Computed values

1. clean Ru(0001), MoCl5 adsorbed on a full inhibitor layer of bis(dimethylamino)dimethylsilane (bound by SiMe2(NMe2)2 → SiC6H17N2* + ½ H2; 1.9 per nm²), in-plane cell area 1.57 nm²: optB88-vdW//r2SCAN+rVV10 (remark: not checked against measurements; the adsorbed precursor is ionized, so this holds only at about one per cell) molecular E_ads, negative for exothermic adsorption -2.06 eV
2. CH2CHCH2(ads) → CH2CH(ads) + CH2(ads) on mixed-terminated (Co/Si) CoSi(100): r2SCAN+rVV10//rev-vdW-DF2 (remark: not checked against measurements; the slab's lower magnetic state isn't used) reaction energy at infinite separation of the adsorbed species 0.39 eV
3. reaction CH3NCH* + O* → CH3NC* + OH* on the Mo(111) surface: harmonic transition-state theory on rev-vdW-DF2 (remark: this method missed its lab check on barriers) log10 of the forward rate constant in site⁻¹ s⁻¹ at 200 °C and unit coverages 5.3, log10 of the forward rate constant in site⁻¹ s⁻¹ at 300 °C and unit coverages 6.6, log10 of the forward rate constant in site⁻¹ s⁻¹ at 400 °C and unit coverages 7.5, log10(k_rev/s⁻¹) at 300 °C, per site at unit coverages 8.5
4. hydroxylated (-111) surface of monoclinic ZrO2, with 4.5 bridging OH groups per nm², MoO2Cl2 adsorbed on a full inhibitor layer of ethanol (bound by EtOH + OH* → C2H5O* + H2O; 4.5 per nm²), less one molecule per cell,, supercell area 1.33 nm², p_gas = 10 Pa: transition-state theory on ωB97M-V//r2SCAN+rVV10 (remark: not checked against measurements; with estimated vibrations) base-10 logarithm of the equilibrium fractional coverage of the intact adsorbate at 400 °C, without reactions 0.0